Computed values

formula	space group	functional	remark	enthalpy of formation [eV/atom]
Mo₄IrPt₂Ag	Pmm2, #25	DFT (r2SCAN)	-	-0.10
Nb₂CP	P6₃/mmc, #194	LAK	-	-0.85
BePr₃PS₄	P4̄3m, #215	DFT-PBEsol	-	-1.51
GdLiAl₃	I4mm, #107	DFT-PBEsol	-	-0.28
GaB₃N₂P₂	Pmm2, #25	DFT (r2SCAN)	doubtful: it includes the strain energy of another functional's geometry	-0.12
InAlN2	I-42d	DFT-PBE	-	-0.59
Na₆Cl₅I	Cmmm, #65	DFT-PBEsol	-	-1.73
cadmium gallium sulfide	I4̄, #82	PET-MAD-S 1.6 (machine-learned potential)	-	-0.88
Pb3ZrTi2O9	Pmm2	DFT (LDA)	-	-2.72
Al₄As₃Sb	R3m, #160	PET-OMAD-S+D3(BJ) (machine-learned potential)	-	-0.25
Ag2VNbO6	R3	optB88-vdW	doubtful: it includes the strain energy of another functional's geometry	-1.97
GeSiCSn	Pmm2, #25	DFT-PBEsol	-	0.41